First-principles data

formula  space group  theory  remark  heat of formation [eV atom⁻¹]
Ge₃SSeTe  Cm, monoclinic  MACE-MPA-0 (machine-learned potential)  -  -0.17
Y₃O₄At  P4/mmm, tetragonal  HSE06 hybrid DFT  -  -3.38
BiSc₄TeSeS  P2/m, monoclinic  DFT-LDA  doubtful: it includes the strain energy of another functional's geometry  -1.49
InAl3AsSb3  Amm2  DFT (PBEsol)  -  -0.15
Al₈Ag₂Ni₂W₃Ru  Fmmm, orthorhombic  HSE06 hybrid DFT  -  -0.18
YMg₄Eu₃  P4/mmm, tetragonal  HSE06 hybrid DFT  -  -0.09
SrAg₄CS  P6̄m2, hexagonal  r2SCAN meta-GGA  -  0.44
Ni₂Mn₃  P4/mmm, tetragonal  SevenNet-0 (machine-learned potential)  -  -0.04